According to transition-state theory on HSE06-D3(BJ) on r²SCAN+rVV10 geometries, one Br atom on free-standing monolayer 1H-WSe2 with two Se vacancies, one in each face and as close as they can be (remark: not checked against measurements; bonds of the sheet break open; new bonds form within the sheet; an electronic state is unsure; the atom probably desorbs more easily than it passes; rough, by a factor of ten or more; no tunnelling) has a log10 of the rate constant in s⁻¹ for crossing the barrier through the sheet from the landing site at 25 °C of -36.3 and a log10 of the rate constant in s⁻¹ for crossing the barrier through the sheet from the landing site at 400 °C of -9.1.

According to transition-state theory on rev-vdW-DF2 on r²SCAN+rVV10 geometries, 1H-WSe2 monolayer (free-standing) with two nearest-possible Se vacancies on opposite faces, plus one Si atom (remark: not checked against measurements; bonds of the sheet break open; only between two bound sites, not for getting free; leaving the opening costs more; rough, by a factor of ten or more; no tunnelling) has a log10 of the rate constant in s⁻¹ for crossing the barrier through the sheet from the landing site at 25 °C of -16.7 and a log10 of the rate constant in s⁻¹ for crossing the barrier through the sheet from the landing site at 400 °C of -0.2.

At the transition-state theory on HSE06-D3(BJ) on r²SCAN+rVV10 geometries level, one Br atom on free-standing monolayer h-BN with a four-atom hole (one N and its three neighbours) whose 6 rim atoms each carry one H (remark: not checked against measurements; the atom probably desorbs more easily than it passes; rough, by a factor of ten or more; no tunnelling) shows a log10 of the rate constant in s⁻¹ for crossing the barrier through the sheet from the landing site at 25 °C of -19.9 and a log10 of the rate constant in s⁻¹ for crossing the barrier through the sheet from the landing site at 400 °C of -2.5.

At the transition-state theory on HSE06-D3(BJ) on r²SCAN+rVV10 geometries level, one Si atom on free-standing monolayer 1H-WS2 with two S vacancies, one in each face and as close as they can be (remark: not checked against measurements; bonds of the sheet break open; rough, by a factor of ten or more; no tunnelling) shows a log10 of the rate constant in s⁻¹ for crossing the barrier through the sheet from the landing site at 25 °C of -36.7 and a log10 of the rate constant in s⁻¹ for crossing the barrier through the sheet from the landing site at 400 °C of -9.1.

At the transition-state theory on rev-vdW-DF2 on r²SCAN+rVV10 geometries level, one He atom on a free-standing trigonal prismatic (1H) MoSe2 monolayer with one top-plane Se atom removed (remark: not checked against measurements; rough, by a factor of ten or more; no tunnelling) shows a log10 of the permeation rate per pore in s⁻¹ from the gas at 1 bar and 25 °C of -70.6 and a log10 of the permeation rate per pore in s⁻¹ from the gas at 1 bar and 400 °C of -27.6.